Computed values

Crystal & Case & Theory & Remark & Binding energy (positive if bound) relative to interstitial H 7.0 Å into the InAs (Fermi level at the CBM of InAs) [eV] \\
\hline
an As vacancy with added H near the interface of Al2O3 on In-terminated InAs(001) & 2.0 Å into the InAs from interface 1, the upper cation-terminated (001) face of InAs against Al2O3 & HSE06 & one site in one model; a nearby site is lower; a lower state of another sort isn't counted; includes a wider rearrangement of the stack; the defect moves or rebonds away from this site; its depth differs with its charge; not checked against measurements & 0.06 \\